Within r2SCANh, AgLa3O6 (P2/m) is found to have a volume of 15.4 Å³ per atom.
LiV(HAsO4)(AsO4) (Pc) was studied in r2SCAN+U (remark: without scattering by spins), where its lattice thermal conductivity along a at 300 K by the Boltzmann equation in r2SCAN+U equals 3.33 W/(m K), its lattice thermal conductivity along b at 300 K by the Boltzmann equation in r2SCAN+U equals 2.44 W/(m K), its lattice thermal conductivity along c at 300 K by the Boltzmann equation in r2SCAN+U equals 2.65 W/(m K), its lattice thermal conductivity in its best direction at 300 K by the Boltzmann equation in r2SCAN+U equals 3.33 W/(m K) and its mean lattice thermal conductivity with one isotope of each element at 300 K by the Boltzmann equation in r2SCAN+U equals 2.79 W/(m K).
Zn2AsI (I-42d) was studied in r2SCAN's bands fitted to HSE06's (with spin-orbit coupling), where its band gap of the bands used, in HSE06 with spin-orbit coupling equals 2.06 eV.
Within DFT-r2SCAN, Cr3Tl2Te6 (C2/m) is found to have a volume of 30.2 Å³ per atom.
VBa2O4 (P21/c) was studied in r2SCAN+U, where its density equals 5.33 g/cm³ and its energy above competing phases equals -8 meV/atom.
Within r2SCAN+rVV10, alpha-mercury sulfide is found to have a density of 8.11 g/cm³, an energy above competing phases of -158 meV/atom and a cohesive energy of 2.15 eV/atom. Experimentally, HgS (P3121) has a density of 8.17 g/cm³ (α (red)). Experimentally, HgS (phase not stated) has a cohesive energy of 2.03 eV per atom (heats of formation).
Within DFT-HSE06, Cd3TeS2 (Cc) is found to have a calculated band gap of 1.65 eV.
Within DFT-r2SCAN, Sc4Sr3O9 (R3) is found to have a lattice thermal conductivity in its best direction at 300 K by the Boltzmann equation in r2SCAN of 2.54 W/(m K).
Ga2SiS (P-4m2) was studied in r2SCAN+rVV10, where its density equals 3.87 g/cm³, its energy above competing phases equals 83 meV/atom and its cohesive energy equals 3.79 eV/atom.
AlY3O6 (Cmc21) was studied in a learned potential, Reuss's bound at 300 K, on a structure that the potential relaxed and DFT didn't, where its Reuss bulk modulus at 300 K by a learned potential equals 148.9 GPa.
Within DFT-r2SCAN, Al2FeVHf2 (Amm2) is found to have a bulk modulus of 128 GPa.
Ni2Fe3 (P4/mmm) was studied in r2SCAN+rVV10, where its density equals 8.45 g/cm³, its energy above competing phases equals 19 meV/atom, its cohesive energy equals 4.99 eV/atom and its states at Fermi level equals 0.65 per eV per atom.